DFT results

* the reaction Al(CH3)3* + RuF5* → Al(CH3)3F* + RuF4* on Al/Ru-terminated RuAl(110): rev-vdW-DF2 (remark: this method missed its lab check; only an estimate, as no saddle converged) activation barrier from the separately adsorbed reactants 0.81 eV
* Rh(CH<sub>2</sub>CHCH<sub>2</sub>)(CO)<sub>2</sub>* + H* → Rh(CO)<sub>2</sub>* + CH<sub>3</sub>CHCH<sub>2</sub>* over Rh(211) at an H precoverage of 11.2 per nm², 1.07 nm² cell: RPBE//rev-vdW-DF2 (remark: the layer rearranges into a higher form than its reference, and a lower one may exist; the barrier may be too low, as DFT didn't follow the whole path; DFT didn't follow the whole path) activation barrier from the separately adsorbed reactants 0.78 eV
* reaction Mo(CH<sub>3</sub>)Cl<sub>4</sub>* + H* → MoCl<sub>4</sub>* + CH<sub>4</sub>* on the Mo(111) surface: optB88-vdW//rev-vdW-DF2 (remark: the same calculation in rev-vdW-DF2 missed its lab check; the path may rise further; a lower minimum lies just before the saddle; only an estimate, as no saddle converged; further bonds break past the saddle; the top lies below the separated reactants or products) activation barrier from the separately adsorbed reactants 0.17 eV
* the reaction Ir(MeCp)(cod)* + O* → Ir(MeCp)* + cyclo[CH(O)CH2CH2CHCHCH2CH2CH]* on Ir(100), cod: 1,5-cyclooctadiene: optB88-vdW//rev-vdW-DF2 (remark: the same calculation in rev-vdW-DF2 missed its lab check; the path may rise further; only an estimate, as no saddle converged; further bonds break past the saddle) activation barrier from the separately adsorbed reactants 2.12 eV
* reaction Ru(cymene)(chd)* + O* → Ru(cymene)* + cyclo[CH(O)CH2CH2CHCHCH]* on Ru(0001) precovered with 7.5 O per nm², 1.59 nm² cell, chd: 1,3-cyclohexadiene, cymene: p-cymene: RPBE//rev-vdW-DF2 (remark: includes a transfer of charge that depends on the cell, and is probably overstated; the path may rise further; only an estimate, as no saddle converged) activation barrier from the separately adsorbed reactants 1.75 eV
* the reaction TiBr4* + H* → TiBr3* + HBr* on Al-terminated γ-TiAl(110) precovered with 8.8 H per nm², 1.37 nm² cell: RPBE//rev-vdW-DF2 (remark: the layer rearranges into a higher form than its reference, and a lower one may exist; the path's real top is probably higher; only an estimate, as no saddle converged) activation barrier from the separately adsorbed reactants 2.40 eV
* the reaction Al(C2H5)3* + ZrCl4* → Al(C2H5)3Cl* + ZrCl3* on Al-terminated D023-ZrAl3(110): optB88-vdW//rev-vdW-DF2 (remark: the same calculation in rev-vdW-DF2 missed its lab check; further bonds break past the saddle) activation barrier from the separately adsorbed reactants 1.36 eV
* step MoH<sub>2</sub>* + H* → MoH* + H<sub>2</sub>* on tetragonal MoSi<sub>2</sub>(110) terminated by Mo/Si: r2SCAN+rVV10//rev-vdW-DF2 (remark: the same calculation in rev-vdW-DF2 missed its lab check; the saddle has no imaginary mode on a rigid slab) activation barrier from the separately adsorbed reactants 0.70 eV
* *Co(CH<sub>2</sub>CHCH<sub>2</sub>)(CO)<sub>3</sub> + *H → *Co(CO)<sub>3</sub> + *CH<sub>3</sub>CHCH<sub>2</sub> on the mixed Co/Si-terminated CoSi<sub>2</sub>(110) surface: rev-vdW-DF2 (remark: this method missed its lab check; an adsorbed state has a lower form, perhaps behind a barrier; the path may rise further; only an estimate, as no saddle converged) activation barrier from the separately adsorbed reactants 0.28 eV
* surface step SiI* + H* → HI* + Si* on Si-terminated HfSi(210) (axes b < c < a): RPBE//rev-vdW-DF2 (remark: the path's real top is probably higher; only an estimate, as no saddle converged) activation barrier from the separately adsorbed reactants 1.14 eV
* reaction CH<sub>2</sub>C(O)O* + O* → CHC(O)O* + OH* on the Pt(111) surface: r2SCAN+rVV10//rev-vdW-DF2 (remark: the same calculation in rev-vdW-DF2 missed its lab check) activation barrier from the separately adsorbed reactants 1.62 eV
* the reaction CH3NC(CH3)O* + O* → CH3C(O)NCH2* + OH* on Cu(111): optB88-vdW//rev-vdW-DF2 (remark: the same calculation in rev-vdW-DF2 missed its lab check) activation barrier from the separately adsorbed reactants 1.06 eV
* AlI<sub>3</sub>* + CuI* -> AlI<sub>4</sub>* + Cu* on Al/Cu-terminated η2 CuAl (001) (lattice parameters b < c < a): rev-vdW-DF2 (remark: this method missed its lab check; only an estimate, as no saddle converged; further bonds break past the saddle) activation barrier from the separately adsorbed reactants 1.02 eV
* reaction WCl<sub>5</sub>* + H* → WCl<sub>4</sub>* + HCl* on Si-terminated tetragonal WSi<sub>2</sub>(112) precovered with 7.2 H per nm², 1.24 nm² cell: rev-vdW-DF2 (remark: this method missed its lab check on clean surfaces' barriers; the layer rearranges into a higher form than its reference, and a lower one may exist; the barrier may be too low, as DFT didn't follow the whole path; DFT didn't follow the whole path) activation barrier from the separately adsorbed reactants 1.39 eV
* reaction Sc(Me-amd)2* + H* → Sc(Me-amd)* + HMe-amd* on Sc/Si-terminated ScSi(010) (axes c < a < b), HMe-amd: N,N'-dimethylacetamidine, Me-amd: N,N'-dimethylacetamidinate: optB88-vdW//rev-vdW-DF2 (remark: the same calculation in rev-vdW-DF2 missed its lab check; the saddle is only one stage's, and another may be higher; DFT didn't follow the whole path) activation barrier from the separately adsorbed reactants 2.95 eV
* AlH(CH<sub>3</sub>)<sub>2</sub>* + Ti(CH<sub>3</sub>)Cl<sub>3</sub>* → AlH(CH<sub>3</sub>)<sub>2</sub>Cl* + Ti(CH<sub>3</sub>)Cl<sub>2</sub>* step on the (110) surface of Al<sub>3</sub>Ti with Al termination: rev-vdW-DF2 (remark: this method missed its lab check) activation barrier from the separately adsorbed reactants 0.50 eV